Ga7AlAs8 (space group F-43m, No. 216), strontium-for-gallium substitution (SrGa), ordered alloy, 24g site, 4 As neighbours at a mean 2.46 Å | DFT-r2SCAN | Q_Bader(Sr), q = 0 1.40 e | Q_Bader(Sr), q = -1 1.41 e
MgZn3Se4 (space group P-43m, No. 215), strontium-for-zinc substitution (SrZn), alloy with ordered site occupancies | DFT-r2SCAN | Q_Bader(Sr), q = 0 1.50 e